Simulation summary

Within detailed balance with unit sticking on rev-vdW-DF2, CH₃C(CH₃)NH* on Mo(110) (remark: this method missed its lab check on binding energies) is found to have a log10 of the desorption rate constant in s⁻¹ (200 °C) of -3.9, a log10 of the desorption rate constant in s⁻¹ (300 °C) of -0.1 and a log10 of the desorption rate constant in s⁻¹ (400 °C) of 2.6. Al(CH₃CH(CH₂)CH₃)Cl₂(ads) on Al₃Ta(110) with outermost Al layer was studied in detailed balance with unit sticking on rev-vdW-DF2 (remark: this method missed its lab check on binding energies), where its log10 of the desorption rate constant in s⁻¹ (200 °C) equals -4.2, its log10 of the desorption rate constant in s⁻¹ (300 °C) equals -0.3 and its log10 of the desorption rate constant in s⁻¹ (400 °C) equals 2.4.